Simulation summary

With r2SCAN meta-GGA, we obtain for a (10$\bar{1}$0)-oriented surface of SnPd$_{2}$Sc (#194) (11.6-Å-thick slab) a γ$_{surf}$ of 1.6 J/m².
With DFT (PBEsol), we obtain for the (100) surface of TiCu8 (I4/mmm) (7.7 Å film) a γ$_{surf}$ of 1.8 J/m².